DFT results

Q: What does r²SCAN give for a Ga atom (bonded to 5 O; 2.68 Å from the defect) at an O vacancy (charge +2; the missing O was bonded to 2 Ga and 1 Zn; nearest metals Zn at 2.3 Å, Ga at 2.5 Å, Ga at 2.7 Å, In at 3.3 Å and Ga at 3.8 Å) in amorphous InGaZnO4 of low density (5.24 g/cm³) (remark: not checked against measurements; a learned potential made the glass; includes a lasting rearrangement of the glass; without the cell's charged background, about 0.2 eV higher per unit of positive charge; with the core hole its sign may differ)?
A: The initial-state contribution to the Ga 1s binding energy shift from the average over Ga atoms in the defect-free film is 0.57 eV and the initial-state Ga 1s core-level binding energy shift relative to the same atom in the defect-free structure is 0.11 eV.